First-principles data

Within PET-MAD-S 1.6 (machine-learned potential), Ga2W9Si16 in P1, triclinic (near configuration) is found to have a pair binding energy (negative = bound) of 0.013 eV. Within DFT-LDA, Sn3Si15Ge16Sb2 in Cm, monoclinic (middle pair) (remark: doubtful: it includes the strain energy of another functional's geometry) is found to have a pair binding energy (negative = bound) of -0.053 eV. InAl6GeP6As2 in P1, triclinic (middle pair) was studied in CHGNet 0.3.0 (machine-learned potential), where its pair binding energy (negative = bound) equals 0.005 eV. Mg3Ni18Pt2B6 in Cm (far pair) was studied in r2SCAN meta-GGA, where its pair binding energy (negative = bound) equals 0.070 eV. Within PBEsol+D3, In7Sb7S7P2Te12 in P1, triclinic (near configuration) (remark: doubtful: it includes the strain energy of another functional's geometry) is found to have a pair binding energy (negative = bound) of 0.596 eV. MgAl7P8 in P-4m2 (far pair) was studied in SevenNet-l3i5 (machine-learned potential), where its pair binding energy (negative = bound) equals 0.309 eV. Within optB88-vdW, Zn2Mg4O5Cl in Cm, monoclinic (near configuration) (remark: doubtful: it includes the strain energy of another functional's geometry) is found to have a pair binding energy (negative = bound) of -4.434 eV. Mo2Zr2S7Br in Pm, monoclinic (near configuration) was studied in revPBE (remark: doubtful: it includes the strain energy of another functional's geometry), where its pair binding energy (negative = bound) equals 0.084 eV. Within r2SCAN+D3(BJ)-ATM, InZn7S8 in Cm, monoclinic (near configuration) (remark: doubtful) is found to have a pair binding energy (negative = bound) of -0.589 eV. Mg9Te8S in Cm, monoclinic (middle pair) was studied in PET-MAD-S 1.6 (machine-learned potential), where its pair binding energy (negative = bound) equals -0.107 eV. Y4Sc2In2SN7 in I4mm (middle pair) was studied in r2SCAN meta-GGA (remark: doubtful), where its pair binding energy (negative = bound) equals 0.983 eV. Within PET-OMat-S (machine-learned potential), Mg7Ge7C2N12 in P-1, triclinic (near configuration) is found to have a pair binding energy (negative = bound) of 0.114 eV. Within rev-vdW-DF2, Te8I in P1 (close pair) is found to have a pair binding energy (negative = bound) of -0.513 eV. Within PBE+D3, Sn9Se16Cl2 in C2/m (middle pair) (remark: doubtful: it includes the strain energy of another functional's geometry) is found to have a pair binding energy (negative = bound) of 0.018 eV. Within r2SCAN meta-GGA, Sn3ZrAsTe7 in Cm, monoclinic (near configuration) (remark: doubtful: it includes the strain energy of another functional's geometry) is found to have a pair binding energy (negative = bound) of -1.138 eV. Within DFT (PBEsol), AlGe10Si in P1, triclinic (pair in the far arrangement) (remark: doubtful) is found to have a pair binding energy (negative = bound) of 0.123 eV. Al6GaSiAs8 in Pmm2, orthorhombic (pair in the far arrangement) was studied in r2SCAN+rVV10 (remark: doubtful: it includes the strain energy of another functional's geometry), where its pair binding energy (negative = bound) equals -0.181 eV. Within PET-OMat-S (machine-learned potential), Zr4Hf3ON6 in P1, triclinic (pair in the far arrangement) is found to have a pair binding energy (negative = bound) of 0.295 eV. Within MACE-MPA-0 (machine-learned potential), Ge9Si25P2 in Cm (middle pair) is found to have a pair binding energy (negative = bound) of -0.073 eV. Sn2Pt2SbS7 in P3m1 (far pair) was studied in MACE-MPA-0+D3(BJ) (machine-learned potential), where its pair binding energy (negative = bound) equals 1.196 eV. In3Al6CN8 in P1 (close pair) was studied in SevenNet-0+D3(BJ) (machine-learned potential), where its pair binding energy (negative = bound) equals -0.558 eV. Within DFT-LDA, AlSi5Ge6 in Cm (middle pair) (remark: doubtful) is found to have a pair binding energy (negative = bound) of 0.086 eV. Si9C8As in Cm, monoclinic (near configuration) was studied in CHGNet 0.3.0 (machine-learned potential), where its pair binding energy (negative = bound) equals -0.040 eV. Ta2K4Sb2O11N in Pm, monoclinic (pair in the far arrangement) was studied in DFT-LDA (remark: doubtful: it includes the strain energy of another functional's geometry), where its pair binding energy (negative = bound) equals -0.062 eV.